First-principles data

Task: estimate the DFT (r2SCAN) result for an O atom (bonded to 1 In and 2 Ga at 1.89 to 2.02 Å) in amorphous indium-gallium oxide (1:2 In:Ga) (non-defective cell, melt-quench realization 7) (remark: such values missed their lab check; a learned potential made the glass).
Answer: electric quadrupole coupling constant C_Q of the O-17 nucleus 4.23 MHz and quadrupole asymmetry parameter η 0.65

Task: estimate the HSE06 on r2SCAN geometries result for an O atom (bonded to 3 Ga; 3.18 Å from the defect) at interstitial H (charge -1; as a hydroxyl; nearest metals Ga at 2.5 Å, Ga at 2.6 Å, In at 2.8 Å, Ga at 2.8 Å and Ga at 3.6 Å) in amorphous oxide with a metal composition of In:Ga:Zn = 1:4:1 (remark: such values missed their lab check; a learned potential made the glass; metals trap two of the electrons, and in HSE06 such forms are almost never as stable as charge +1).
Answer: electric quadrupole coupling constant C_Q of the O-17 nucleus 4.86 MHz

Task: estimate the HSE06 on r2SCAN geometries result for an O atom (bonded to 1 Ga and 2 Zn at 1.82 to 1.91 Å) (the higher in coupling of 2 such) in amorphous gallium-zinc oxide (1:1 Ga:Zn) (non-defective cell, melt-quench realization 7) (remark: such values missed their lab check; a learned potential made the glass).
Answer: electric quadrupole coupling constant C_Q of the O-17 nucleus 3.90 MHz

Q: What does DFT (r2SCAN) give for an O atom (bonded to 1 In, 1 Ga and 1 Zn; 3.01 Å from the defect) at an O vacancy with one H 3.1 Å away (charge -1; as H on metal; the missing O was bonded to 1 Ga and 2 Zn; the metals nearest to the vacant site are Zn at 1.6 Å, Ga at 1.6 Å, Zn at 2.2 Å, Zn at 2.6 Å and In at 3.3 Å) in amorphous In-Ga-Zn oxide (In:Ga:Zn = 2:1:1) (remark: such values missed their lab check; a learned potential made the glass; the structure isn't a minimum in HSE06; it may ionize in a larger cell; metals trap two of the electrons, and in HSE06 such forms are almost never as stable as charge +1)?
A: The electric quadrupole coupling constant C_Q of the O-17 nucleus is 4.12 MHz and the quadrupole asymmetry parameter η is 0.86.

Q: What does DFT (r2SCAN) give for an O atom (bonded to 2 In and 1 Ga; 2.64 Å from the defect) at an O vacancy holding one H (charge +1; as H on metal; the missing O was bonded to 1 In and 2 Ga; nearest metals Ga at 1.8 Å, In at 2.3 Å, Zn at 2.8 Å, Zn at 2.8 Å and Zn at 3.1 Å) in amorphous oxide with a metal composition of In:Ga:Zn = 1:2:1 (remark: such values missed their lab check; a learned potential made the glass)?
A: The electric quadrupole coupling constant C_Q of the O-17 nucleus is 6.09 MHz and the quadrupole asymmetry parameter η is 0.22.

Q: What does DFT (r2SCAN) give for an O atom (bonded to 2 Ga and 1 Zn at 1.84 to 2.03 Å) in amorphous oxide with a metal composition of In:Ga:Zn = 1:1:2 (non-defective cell, melt-quench realization 8) (remark: such values missed their lab check; a learned potential made the glass)?
A: The electric quadrupole coupling constant C_Q of the O-17 nucleus is 3.90 MHz and the quadrupole asymmetry parameter η is 0.38.

Q: What does LAK on r2SCAN geometries give for an O atom (bonded to 3 In and 1 Zn; 3.19 Å from the defect) at an O vacancy with one H 3.3 Å away (charge -1; as H on metal; the missing O was bonded to 3 In and 1 Zn; the metals nearest to the vacant site are In at 1.7 Å, In at 2.1 Å, In at 2.5 Å, In at 2.7 Å and Zn at 3.7 Å) in amorphous oxide with a metal composition of In:Ga:Zn = 3:1:2 (remark: such values missed their lab check; a learned potential made the glass; it may ionize in a larger cell; metals trap two of the electrons, and in HSE06 such forms are almost never as stable as charge +1)?
A: The electric quadrupole coupling constant C_Q of the O-17 nucleus is 2.11 MHz.

Q: What does DFT (r2SCAN) give for an O atom (bonded to 3 In and 1 Ga at 1.89 to 2.33 Å) in amorphous In-Ga oxide (In:Ga = 2:1) (defect-free, quenched sample 4) (remark: such values missed their lab check; a learned potential made the glass)?
A: The electric quadrupole coupling constant C_Q of the O-17 nucleus is 3.14 MHz and the quadrupole asymmetry parameter η is 0.26.

Q: What does LAK on r2SCAN geometries give for an O atom (bonded to 2 Ga and 1 Zn; to 2 Ga and 2 Zn without the defect; 2.45 Å from the defect) at an O vacancy holding two H (charge +2; as one H on metal and a hydroxyl; the missing O was bonded to 2 Ga and 2 Zn; nearest metals Ga at 1.7 Å, Ga at 2.3 Å, Zn at 2.4 Å, Zn at 2.5 Å and Ga at 3.5 Å) in amorphous gallium-zinc oxide (2:1 Ga:Zn) (remark: such values missed their lab check; a learned potential made the glass)?
A: The electric quadrupole coupling constant C_Q of the O-17 nucleus is 4.99 MHz.

Task: estimate the DFT (r2SCAN) result for an O atom (bonded to 3 Ga; 2.80 Å from the defect) at interstitial H (charge -1; as H on metal; nearest metals Ga at 1.6 Å, Zn at 1.9 Å, Ga at 3.0 Å, Ga at 3.2 Å and Ga at 3.2 Å) in amorphous gallium-zinc oxide (5:1 Ga:Zn) (remark: such values missed their lab check; a learned potential made the glass; usually not the lowest form at this charge).
Answer: electric quadrupole coupling constant C_Q of the O-17 nucleus 5.54 MHz and quadrupole asymmetry parameter η 0.38

Task: estimate the HSE06 on r2SCAN geometries result for an O atom (bonded to 1 In and 3 Zn at 1.89 to 2.14 Å) in amorphous indium-zinc oxide (1:1 In:Zn) (non-defective cell, melt-quench realization 7) (remark: such values missed their lab check; a learned potential made the glass).
Answer: electric quadrupole coupling constant C_Q of the O-17 nucleus -2.47 MHz

Task: estimate the DFT (r2SCAN) result for an O atom (bonded to 4 In at 2.09 to 2.42 Å) in amorphous oxide with a metal composition of In:Ga:Zn = 3:2:1 (non-defective cell, melt-quench realization 4) (remark: such values missed their lab check; a learned potential made the glass).
Answer: electric quadrupole coupling constant C_Q of the O-17 nucleus 3.15 MHz and quadrupole asymmetry parameter η 0.52

Task: estimate the DFT (r2SCAN) result for an O atom (bonded to 1 In, 1 Ga and 1 Zn at 1.80 to 2.20 Å) in amorphous oxide with a metal composition of In:Ga:Zn = 1:3:6 (non-defective cell, melt-quench realization 8) (remark: such values missed their lab check; a learned potential made the glass).
Answer: electric quadrupole coupling constant C_Q of the O-17 nucleus 3.27 MHz and quadrupole asymmetry parameter η 0.75

Q: What does LAK on r2SCAN geometries give for an O atom (bonded to 3 In; 2.82 Å from the defect) at interstitial H (charge -1; as a hydroxyl; nearest metals In at 2.5 Å, In at 2.5 Å, Zn at 2.5 Å, In at 2.8 Å and In at 3.0 Å) in amorphous In-Ga-Zn oxide (In:Ga:Zn = 4:1:1) (remark: such values missed their lab check; a learned potential made the glass; metals trap two of the electrons, and in HSE06 such forms are almost never as stable as charge +1; includes a lasting rearrangement of the glass)?
A: The electric quadrupole coupling constant C_Q of the O-17 nucleus is 5.01 MHz.

Q: What does DFT (r2SCAN) give for an O atom (bonded to 3 In and 1 Zn at 2.04 to 2.21 Å) in amorphous oxide with a metal composition of In:Ga:Zn = 5:1:3 (non-defective cell, melt-quench realization 6) (remark: such values missed their lab check; a learned potential made the glass)?
A: The electric quadrupole coupling constant C_Q of the O-17 nucleus is 1.86 MHz and the quadrupole asymmetry parameter η is 0.39.

Q: What does DFT (r2SCAN) give for an O atom (bonded to 1 Ga and 2 Zn; 3.13 Å from the defect) at interstitial H (charge -1; as a hydroxyl; nearest metals Zn at 2.5 Å, Zn at 2.6 Å, In at 2.8 Å, Ga at 2.9 Å and Zn at 3.1 Å) in amorphous InGaZnO4 of low density (5.24 g/cm³) (remark: such values missed their lab check; a learned potential made the glass; the structure isn't a minimum in HSE06; metals trap two of the electrons, and in HSE06 such forms are almost never as stable as charge +1)?
A: The electric quadrupole coupling constant C_Q of the O-17 nucleus is 4.59 MHz and the quadrupole asymmetry parameter η is 0.43.

Task: estimate the LAK on r2SCAN geometries result for an O atom (bonded to 2 In and 2 Zn; to 2 In and 1 Zn without the defect; 3.20 Å from the defect) at interstitial H (charge -1; as a hydroxyl; nearest metals Zn at 2.5 Å, Zn at 2.6 Å, Zn at 2.7 Å, Zn at 2.8 Å and Zn at 2.9 Å) in amorphous indium-zinc oxide (1:2 In:Zn) (remark: such values missed their lab check; a learned potential made the glass; it may ionize in a larger cell; metals trap two of the electrons, and in HSE06 such forms are almost never as stable as charge +1; includes a lasting rearrangement of the glass).
Answer: electric quadrupole coupling constant C_Q of the O-17 nucleus 2.33 MHz

Task: estimate the HSE06 on r2SCAN geometries result for an O atom (bonded to 2 In and 1 Zn; 3.06 Å from the defect) at an O vacancy holding one H (charge +1; as H on metal; the missing O was bonded to 3 In; nearest metals In at 2.0 Å, In at 2.1 Å, In at 2.4 Å, Ga at 3.1 Å and Zn at 3.3 Å) in amorphous oxide with a metal composition of In:Ga:Zn = 2:3:1 (remark: such values missed their lab check; a learned potential made the glass).
Answer: electric quadrupole coupling constant C_Q of the O-17 nucleus 5.90 MHz

Q: What does HSE06 on r2SCAN geometries give for an O atom (bonded to 4 Zn; 3.00 Å from the defect) at interstitial H (charge +1; as a hydroxyl; nearest metals Zn at 2.2 Å, Zn at 2.3 Å, Zn at 2.5 Å, Zn at 2.7 Å and Zn at 2.7 Å) in amorphous indium-zinc oxide (1:3 In:Zn) (remark: such values missed their lab check; a learned potential made the glass)?
A: The electric quadrupole coupling constant C_Q of the O-17 nucleus is -1.25 MHz.

Q: What does DFT (r2SCAN) give for an O atom (bonded to 3 Ga; 3.05 Å from the defect) at an O vacancy holding one H (charge +1; as H on metal; the missing O was bonded to 1 In and 2 Ga; nearest metals Ga at 1.7 Å, In at 2.1 Å, Ga at 2.3 Å, Ga at 3.2 Å and Ga at 3.4 Å) in amorphous indium-gallium oxide (1:5 In:Ga) (remark: such values missed their lab check; a learned potential made the glass)?
A: The electric quadrupole coupling constant C_Q of the O-17 nucleus is 5.41 MHz and the quadrupole asymmetry parameter η is 0.76.

Q: What does HSE06 on r2SCAN geometries give for an O atom (bonded to 2 In and 1 Ga; 2.59 Å from the defect) at interstitial H (charge -1; as a hydroxyl; nearest metals In at 2.5 Å, Ga at 2.7 Å, In at 2.8 Å, In at 2.8 Å and In at 3.1 Å) in amorphous In-Ga oxide (In:Ga = 3:1) (remark: such values missed their lab check; a learned potential made the glass; metals trap two of the electrons, and in HSE06 such forms are almost never as stable as charge +1)?
A: The electric quadrupole coupling constant C_Q of the O-17 nucleus is 5.22 MHz.

Task: estimate the HSE06 on r2SCAN geometries result for an O atom (bonded to 5 In; to 3 In without the defect; 2.55 Å from the defect) at an O vacancy with one H 2.4 Å away (charge -1; as H on metal; the missing O was bonded to 1 In and 2 Zn; the metals nearest to the vacant site are Zn at 1.5 Å, Zn at 1.6 Å, In at 2.4 Å, Zn at 2.8 Å and Zn at 2.9 Å) in amorphous oxide with a metal composition of In:Ga:Zn = 5:1:6 (remark: such values missed their lab check; a learned potential made the glass; it may ionize in a larger cell; metals trap two of the electrons, and in HSE06 such forms are almost never as stable as charge +1).
Answer: electric quadrupole coupling constant C_Q of the O-17 nucleus 1.57 MHz

Task: estimate the HSE06 on r2SCAN geometries result for an O atom (neighbours Zn at 1.90 Å (which has 4 O), Zn at 1.96 Å (4 O), Zn at 2.01 Å (3 O), Zn at 2.06 Å (5 O); 3.57 Å from the defect) at an O vacancy holding one H (charge -1; as H on metal; the missing O was bonded to 1 Ga and 3 Zn; nearest metals Zn at 1.8 Å, Zn at 1.9 Å, Zn at 1.9 Å, Ga at 2.3 Å and Zn at 3.2 Å) in amorphous gallium-zinc oxide (1:2 Ga:Zn) (remark: such values missed their lab check; a learned potential made the glass; metals trap two of the electrons, and in HSE06 such forms are almost never as stable as charge +1).
Answer: electric quadrupole coupling constant C_Q of the O-17 nucleus -1.72 MHz and quadrupole asymmetry parameter η 0.68

Q: What does DFT (r2SCAN) give for an O atom (bonded to 2 In and 2 Ga; to 3 In and 1 Ga without the defect; 2.70 Å from the defect) at interstitial H (charge -1; as H on metal; nearest metals In at 1.8 Å, In at 2.1 Å, Ga at 2.7 Å, In at 3.2 Å and Ga at 3.4 Å) in amorphous indium-gallium oxide (1:1 In:Ga) (remark: such values missed their lab check; a learned potential made the glass; usually not the lowest form at this charge; includes a lasting rearrangement of the glass)?
A: The electric quadrupole coupling constant C_Q of the O-17 nucleus is 2.57 MHz and the quadrupole asymmetry parameter η is 0.21.

Task: estimate the LAK on r2SCAN geometries result for an O atom (bonded to 2 In, 1 Ga and 1 Zn; 3.54 Å from the defect) at interstitial H (charge +1; as a hydroxyl; nearest metals In at 2.6 Å, In at 2.7 Å, In at 2.8 Å, In at 2.9 Å and Ga at 3.1 Å) in amorphous oxide with a metal composition of In:Ga:Zn = 4:2:3 (remark: such values missed their lab check; a learned potential made the glass).
Answer: electric quadrupole coupling constant C_Q of the O-17 nucleus -3.07 MHz

Q: What does HSE06 on r2SCAN geometries give for an O atom (bonded to 1 Ga and 2 Zn; 2.87 Å from the defect) at an O vacancy with one H 2.3 Å away (charge -1; as H on metal; the missing O was bonded to 1 Ga and 3 Zn; the metals nearest to the vacant site are Zn at 1.3 Å, Ga at 1.5 Å, Zn at 2.0 Å, Zn at 2.4 Å and Zn at 3.5 Å) in amorphous gallium-zinc oxide (1:5 Ga:Zn) (remark: such values missed their lab check; a learned potential made the glass; metals trap two of the electrons, and in HSE06 such forms are almost never as stable as charge +1)?
A: The electric quadrupole coupling constant C_Q of the O-17 nucleus is 3.35 MHz.

Task: estimate the LAK on r2SCAN geometries result for an O atom (bonded to 2 In and 2 Zn; 2.83 Å from the defect) at interstitial H (charge -1; as H on metal; nearest metals Zn at 1.7 Å, In at 1.9 Å, Zn at 2.7 Å, Zn at 2.8 Å and Zn at 3.0 Å) in amorphous In-Zn oxide (In:Zn = 1:5) (remark: such values missed their lab check; a learned potential made the glass; usually not the lowest form at this charge; includes a lasting rearrangement of the glass).
Answer: electric quadrupole coupling constant C_Q of the O-17 nucleus 1.92 MHz

Q: What does HSE06 on r2SCAN geometries give for an O atom (bonded to 3 In; 3.78 Å from the defect) at interstitial H (charge -1; as a hydroxyl; nearest metals In at 2.6 Å, In at 2.8 Å, In at 2.8 Å, In at 2.8 Å and In at 2.8 Å) in amorphous indium-zinc oxide (5:1 In:Zn) (remark: such values missed their lab check; a learned potential made the glass; it may ionize in a larger cell; metals trap two of the electrons, and in HSE06 such forms are almost never as stable as charge +1; includes a lasting rearrangement of the glass)?
A: The electric quadrupole coupling constant C_Q of the O-17 nucleus is 5.32 MHz.

Q: What does HSE06 on r2SCAN geometries give for an O atom (bonded to 2 In and 2 Zn at 1.97 to 2.29 Å) in amorphous In-Ga-Zn oxide (In:Ga:Zn = 2:1:3) (defect-free, quenched sample 4) (remark: such values missed their lab check; a learned potential made the glass)?
A: The electric quadrupole coupling constant C_Q of the O-17 nucleus is 3.28 MHz.

Task: estimate the DFT (r2SCAN) result for an O atom (bonded to 4 Zn at 1.88 to 2.02 Å) in amorphous oxide with a metal composition of In:Ga:Zn = 1:1:4 (non-defective cell, melt-quench realization 6) (remark: such values missed their lab check; a learned potential made the glass).
Answer: electric quadrupole coupling constant C_Q of the O-17 nucleus 2.60 MHz and quadrupole asymmetry parameter η 0.65

Q: What does HSE06 on r2SCAN geometries give for an O atom (bonded to 3 Ga at 1.86 to 1.96 Å) in amorphous form of Ga₂O₃ (non-defective cell, melt-quench realization 7) (remark: such values missed their lab check; a learned potential made the glass)?
A: The electric quadrupole coupling constant C_Q of the O-17 nucleus is 5.23 MHz.

Task: estimate the DFT (r2SCAN) result for an O atom (neighbours Ga at 1.77 Å (which has 5 O), Ga at 1.82 Å (5 O); 2.56 Å from the defect) at interstitial H (charge -1; as H on metal; nearest metals In at 1.8 Å, In at 2.2 Å, In at 2.8 Å, Ga at 3.6 Å and In at 3.6 Å) in amorphous oxide with a metal composition of In:Ga:Zn = 3:1:1 (remark: such values missed their lab check; a learned potential made the glass; the structure isn't a minimum in HSE06; usually not the lowest form at this charge; includes a lasting rearrangement of the glass; the sign means little, as η is near 1).
Answer: electric quadrupole coupling constant C_Q of the O-17 nucleus -5.33 MHz and quadrupole asymmetry parameter η 0.96